Formula; Symmetry; Theory; Remark; Calculated band-gap energy [eV]
NaTlCl₂; R3̄m, no. 166; HSE06 hybrid DFT; -; 3.8
CoPd₅; P6̄2m, no. 189; r2SCAN meta-GGA; -; 0.0
Na₂Gd₂MgSi₄O₁₂F₂; P2₁/c, no. 14; HSE06 hybrid DFT; -; 6.9
BaCuS₃; P2₁, no. 4; r²SCAN+rVV10; -; 0.0
BaNiF₅; P2₁2₁2₁, no. 19; HSE06 hybrid DFT; -; 3.2
CeGdGa₂I₂; P3m1, no. 156; HSE06 hybrid DFT; -; 0.1
SrZrTaIr₂; I4̄m2, no. 119; r2SCAN meta-GGA; -; 0.0
Y₂MoO₄(SeO₃)₂; P1̄, no. 2; r2SCAN meta-GGA; -; 3.5
BiHgN; P1̄, no. 2; HSE06 hybrid DFT; -; 0.0
Cs₃ErF₆; C2/m, no. 12; HSE06 hybrid DFT; 4f levels left out; 8.2
CaZrO₃ (calcium zirconate); Cmcm, no. 63; r2SCAN meta-GGA; -; 3.5
CaAlPO; Pmc21; HSE06 hybrid DFT; -; 2.9
K₄PaPu₃O₁₂; I4/mmm, no. 139; HSE06 hybrid DFT; -; 2.4
Cr3O5(OH); Cm; HSE06 hybrid DFT; -; 0.3
YRuRhGa2; I-4m2; r2SCAN meta-GGA; -; 0.0
CuCo₄FeSe₈; F4̄3m, no. 216; HSE06 hybrid DFT; -; 0.8